Calculated properties

Mg$_{2}$SnGe$_{2}$O$_{8}$ (#12) by MACE-MPA-0+D3(BJ) (machine-learned potential) (remark: doubtful: the cell and its end members may not have kept one structure) → energy of mixing from Mg2Ge3O8 and Mg2Sn3O8 in the C2/m structure 23.18 meV/atom